Computed values

BaZn(BO3)F (P-6), Si on B's site by r²SCAN with HSE06 band edges -> emission width at 300 K (hole capture at charge 0) 0.87 eV
MgO (magnesium oxide), complex of Ga on the Mg site and Ti on the Mg site by DFT-r2SCAN -> lowest energy found relative to the nearest pair (charge +3, 4.21 Å apart) -0.17 eV
strontium magnesium phosphide SrMg₅P₄ (#164), (101̄0) face, terminated by a half-occupied layer of Mg₂P₂, with a half-occupied layer of Mg₂P₂ and SrMg beneath by DFT-r2SCAN -> outer atoms move out from slab middle (Mg) -0.42 Å, outer atoms move out from slab middle (P) -0.46 Å
4H-SiC (P63mc), Ta on Si's site, site 2a at 0 0 0 by DFT-HSE06 (remark: further charges may be stable) -> transition level above valence band (+1/0) 2.51 eV, transition level below conduction band (+1/0) 0.63 eV
USbTe (P4/nmm), (100) surface, ending in USbTe over USbTe by r²SCAN+rVV10 -> surface energy 1.06 J/m2
TaSe₃ (tantalum triselenide) (#11), (001) face, Se-terminated, with Se and Se beneath by r²SCAN+rVV10 -> outer atoms move out from slab middle (Se) 0.10 Å
LaBiCu₂O₂Se₂ (#99), vacancy on the O sublattice, in the growth environment that most promotes this defect by r²SCAN with HSE06 band edges (remark: further charges may be stable) -> formation energy with Fermi level in mid gap 1.90 eV
SrLa3O4Se3 (Amm2), (010) surface, ending in SrLa3O4Se3 over SrLa3O4Se3 by DFT-r2SCAN -> outer atoms move out from slab middle (La) -0.23 Å, outer atoms move out from slab middle (Sr) -0.24 Å